Compound & System & Method & Remark & Tensile (+) or compressive (−) surface stress along the cell's 5.43 Å axis [N/m] & Surface stress f_⊥ (perpendicular to the 5.43 Å cell edge, positive for tension) [N/m] & Absolute value of the shear surface stress τ_xy with x parallel to the 5.43 Å lattice vector [N/m] \\
\hline
free-standing fluorite (Fm-3m) CeO2(100) slab with 8 cation layers & before adsorption & r2SCAN+rVV10 & not checked against measurements & 1.53 & 1.53 & 4.09 \\